crystal; system; method; remark; ionization potential [eV]
InTe (indium monotelluride); sheet, bilayer, parallel stacking, Te above a hollow site; PBE+D3; -; 5.03
Bi2Te3 (bismuth(III) telluride); sheet, bilayer, 0° twist, Te atop Bi; HSE06@PBE; -; 5.14
Ga2SeS; sheet, two layers, turned 180°, S over a hollow; HSEsol; doubtful; 6.00
PtSe2 (platinum diselenide); sheet, bilayer, 0° twist, Se atop Pt; r2SCAN+rVV10; -; 5.44
Bi2SeTe2; sheet, bilayer, one layer rotated by 180°, Te directly above Se; vdW-DF-cx; doubtful; 5.14
WSeTe; sheet, bilayer, 180° twist, Te above a hollow site; r2SCAN+rVV10; doubtful; 5.50
GaSe; sheet; DFT-HSE06; -; 6.31
BiSbSe2Te; sheet, 2L, parallel orientation, Se eclipsing Se; r2SCAN+D3(BJ); -; 5.69
GeBi2Te4; sheet, bilayer, 0° twist, Te atop Bi; DFT (LDA); -; 5.18
HfSe2; sheet, two layers, turned 180°, Se over a hollow; HSEsol; -; 6.68
InGaS2; sheet, two layers, parallel, S over a hollow; rVV10; doubtful; 6.45
GaS; sheet; DFT (LDA); -; 6.41